{"formula": "SrTiO3 in the cubic Pm-3m structure with 3.7% of the Ti atoms replaced by Ce (6.2×10²⁰ cm⁻³)", "case": "periodic array of neutral dopants, at the undoped r2SCAN lattice, site symmetry m-3m", "xc": "DFT-r2SCAN", "remark": "not checked against measurements; forms that distort the whole host were lower", "mean bond distance between the cerium atom and its first neighbours [Å]": 2.118, "displacement of the Ce atom from its ideal lattice site [Å]": 0.00, "⟨d_NN⟩ of the replaced atom in the pure host [Å]": 1.953}